At the RPBE level, Si substituting for Sc at the coincidence interface of Al3Sc(111) with Si-terminated 3C-SiC(111) (1.16 nm² of interface per solute atom, surface cell ratio 4:13, relative rotation 13.9°, residual SiC strain 4.1% / 4.1%) (remark: the same calculation in r2SCAN missed its lab check; an idealized interface, with no sites tried inside the SiC; the conductor would break within itself first) shows a Rice-Wang change in work of separation per solute atom, solute on the Al3Sc fracture surface (negative if embrittling) of 0.72 eV.

According to r2SCAN on HSE06 geometries, Ga on Ge's site next to a vacancy of Ge in diamond-cubic Ge in Fd-3m (at the measured lattice, charge -2, spin 1/2, about Cs symmetry, nucleus: Ga with 3 Ge at 2.43 Å, part of the defect, 3.73 Å from the atom with the most spin) (remark: probably depends on the cell's size; sensitive to the k-mesh; the isotropic part lacks core polarization; in a test radical the isotropic part was over 25% off the all-electron value) has an A_iso(⁶⁹Ga) of -11.7 MHz and an axial hyperfine coupling constant b of ⁶⁹Ga (with A∥ = a + 2b) of 2.42 MHz.

At the LAK on r2SCAN geometries level, a Ga atom (bonded to 4 O and 1 H; to 5 O without the defect; 1.77 Å from the defect) at an O vacancy holding two H (charge +2; as one H on metal and a hydroxyl; the missing O was bonded to 1 In and 2 Ga; nearest metals Ga at 1.8 Å, Ga at 2.0 Å, In at 2.6 Å, In at 3.3 Å and In at 3.3 Å) in amorphous InGaO_x (In/Ga = 2/1) (remark: such values missed their lab check; a learned potential made the glass; includes a lasting rearrangement of the glass) shows a ⁷¹Ga quadrupolar coupling constant C_Q of 12.4 MHz.

At the HSE level, Ti on Si's site in Si2N2O in Cmc21 (net spin 1 μB at charge -1 and 2 μB at charge -2) (remark: one charge is never the lowest (negative U)) shows a mass-weighted lattice relaxation ΔQ between the -1 and -2 charge states of 1.58 amu^½ Å and a largest single-atom relaxation between charge states -1 and -2 of 0.21 angstrom.

At the LAK on r2SCAN geometries level, an In atom (bonded to 5 O; 3.59 Å from the defect) at interstitial H (charge -1; as a hydroxyl; nearest metals Zn at 2.4 Å, In at 2.5 Å, Zn at 2.6 Å, In at 2.8 Å and In at 3.1 Å) in amorphous InZnO_x (In/Zn = 2/1) (remark: such values missed their lab check, which had only other elements; a learned potential made the glass; metals trap two of the electrons, and in HSE06 such forms are almost never as stable as charge +1; includes a lasting rearrangement of the glass) shows a C_Q (e²qQ/h) of ¹¹⁵In of -91 MHz.

According to r²SCAN, an O atom (bonded to 1 In and 2 Ga; 3.68 Å from the defect) at an O vacancy holding two H (charge +2; as one H on metal and a hydroxyl; the missing O was bonded to 3 Ga; nearest metals Ga at 1.8 Å, Ga at 2.1 Å, Ga at 2.1 Å, Ga at 3.1 Å and Ga at 3.6 Å) in amorphous InGaO_x (In/Ga = 1/5) (remark: not checked against measurements; a learned potential made the glass; without the cell's charged background, about 0.2 eV higher per unit of positive charge; with the core hole its sign may differ) has an O 1s XPS binding energy shift (initial-state approximation) referenced to the mean of all O sites in the defect-free film of -0.25 eV and a change in the atom's initial-state O 1s binding energy on introducing the defect of 0.10 eV.

According to r2SCAN+rVV10, a slab model of the orthorhombic Pca21 ZrO2 (001) surface (free-standing, 6 cation layers) (c as the polar axis, each termination takes up 2 NH3 per cell of area 27 Å², terminations named for their as-cleaved polarity) (remark: not checked against measurements; the film left that phase as it relaxed, and what it became depends on the search; sensitive to the arrangement of H) has an E_vac at the face with positive polarisation charge referenced to E_vac at the face with negative polarisation charge of 0.00 eV.

At the r²SCAN level, defect complex of Ti_In and H near the interface of amorphous HfO2 on amorphous In2O3 (in the amorphous In2O3, 3.0 Å away from interface 1) (remark: one site in one model; its depth differs with its charge; not checked against measurements) shows an Eb (positive if bound) vs. interstitial H 4.9 Å into amorphous In2O3, EF at the valence band maximum of amorphous In2O3 of -0.37 eV.

At the r²SCAN level, a Ga atom (bonded to 3 O and 1 H; to 4 O without the defect; 1.69 Å from the defect) at an O vacancy holding one H (charge +1; as H on metal; the missing O was bonded to 2 Ga and 1 Zn; nearest metals Ga at 1.8 Å, Ga at 1.8 Å, Zn at 2.6 Å, Zn at 3.2 Å and Ga at 3.4 Å) in a-InGaZnO (In:Ga:Zn = 1:3:6) (remark: such values missed their lab check; a learned potential made the glass) shows a ⁷¹Ga quadrupolar coupling constant C_Q of 18.0 MHz and an asymmetry ηQ of the quadrupole coupling tensor of 0.31.

At the rev-vdW-DF2//r2SCAN+rVV10 level, the ligand transfer F* + AlCl2(CH3) → Cl* + AlFCl(CH3), which hands Cl to a top Al atom (originally bonded to 4 F and 2 O) on amorphous AlOF (1.39 nm² cell) (remark: not checked against measurements; one site of one small amorphous model; the starting site has a lower form) shows an energy of the deepest well located, relative to the separated reactants of -1.62 eV and an energy change from the most tightly bound state found to the separated products of 1.68 eV.

According to HSE, a Ca(Al) center in alpha-Al2O3 in R-3c, No. 167 (charge +2, spin 3/2, about C3 symmetry, nucleus: Ca with 6 O at 2.16 to 2.27 Å, part of the defect, 4.12 Å from the atom with the most spin) (remark: the ground state is unsure; the isotropic part lacks core polarization) has an A_iso(⁴³Ca) of -11.6 MHz and an anisotropic ⁴³Ca hyperfine constant b (A∥ = a + 2b) of 0.88 MHz.

At the r2SCAN+rVV10 level, the band of the bend of CH bonded to two C and Ru (mixed with the skeletal bend at CH bonded to two C and Ru; the 6th highest in wavenumber of 7 such; 11 modes per cell) at the reacting site after the step RuCp2 → C10H9Ru* + H* (RuCp2 dissociates at a C-H bond of a ring) on Ir(111) with fcc-site O at one-quarter-monolayer coverage in a (2×2) arrangement (cell covering 1.0 square nanometres) (remark: the product may have lower forms) shows a portion of the band attributable to the stated motion of 79 %.

According to G0W0@ωB97X-D3(BJ)//ωB97X-D3(BJ), gaseous Co(CO)2(NO)(N2) (name: dicarbonyl(dinitrogen)(nitrosyl)cobalt) (remark: not checked against measurements; spin-contaminated) has an IE of occupied level 19, numbered from the top with degenerate levels merged of 20.2 eV, an IE of occupied level 20, numbered from the top with degenerate levels merged of 20.7 eV, an IE of occupied level 21, numbered from the top with degenerate levels merged of 22.2 eV, an IE of occupied level 22, numbered from the top with degenerate levels merged of 35.2 eV, an IE of occupied level 23, numbered from the top with degenerate levels merged of 35.4 eV and an IE of occupied level 24, numbered from the top with degenerate levels merged of 35.8 eV.

According to binary-encounter-Bethe (BEB) theory on G0W0 levels//ωB97X-D3(BJ), gaseous ZrCl3(OCH2CF3) (name: trichloro(2,2,2-trifluoroethoxo)zirconium) (remark: not checked against measurements) has a Maxwellian electron-impact ionization rate coefficient at Te = 2 eV of 2.6e-16 m³/s, a Maxwellian electron-impact ionization rate coefficient at Te = 3 eV of 2.9e-15 m³/s, a Maxwellian electron-impact ionization rate coefficient at Te = 5 eV of 2.3e-14 m³/s and a Maxwellian electron-impact ionization rate coefficient at Te = 10 eV of 1.4e-13 m³/s.

At the HSE06 on r2SCAN geometries level, an O atom (bonded to 2 In and 2 Zn at 1.90 to 2.39 Å) in a-InGaZnO (In:Ga:Zn = 1:1:2) (pristine, quenched model 8) (remark: such values missed their lab check; a learned potential made the glass) shows a ¹⁷O QCC (C_Q) of 2.27 MHz.

At the r2SCAN+rVV10 level, the reaction N-H* + GeF4 → N-GeF3* + HF (first ligand exchange) on β-Si3N4(0001) with 6.0 NH2 and 6.0 NH per nm² (1.50 nm² cell) shows a theoretical E_gap (thin slab, incl. surface states, before reaction) of 3.70 eV, a theoretical thin-slab band gap including surface states at the transition state of 3.41 eV and a theoretical thin-slab Eg including surface states after reaction and desorption of any gaseous byproduct of 3.49 eV.